DFT results

crystal  space group  lab value  theory  result
Ga4LuNi  #63  -  PBEsol  density 8.82 g/cm³; states at Fermi level 0.29 per eV per atom
B4O9Tl4Zn  #5  -  r2SCAN  density 6.33 g/cm³; energy above competing phases 50 meV/atom; cohesive energy 5.22 eV/atom
BaSrPt2P2  P-3m1  -  r2SCAN+rVV10  density 8.22 g/cm³; energy above competing phases 51 meV/atom; cohesive energy 5.12 eV/atom; states at Fermi level 0.60 per eV per atom
In2Mg2Pd  #123  -  r2SCAN+rVV10  density 6.34 g/cm³; energy above competing phases 32 meV/atom; cohesive energy 3.03 eV/atom; states at Fermi level 0.29 per eV per atom
sulvanite-type Cu3Te4V  #215  -  r2SCAN  density 6.06 g/cm³; energy above competing phases -57 meV/atom; cohesive energy 3.48 eV/atom
anti-K2NiF4-type As2Ca4O  -  -  r2SCAN  density 3.42 g/cm³
wurtzite-derived GeMgN2  -  density = 4.41 g/cm³ (X-ray density, X-ray powder diffraction)  r2SCAN+rVV10  density 4.44 g/cm³; energy above competing phases -258 meV/atom; cohesive energy 4.66 eV/atom
BPtRe  #166  -  r2SCAN  density 17.92 g/cm³; cohesive energy 6.69 eV/atom; states at Fermi level 0.744 per eV per atom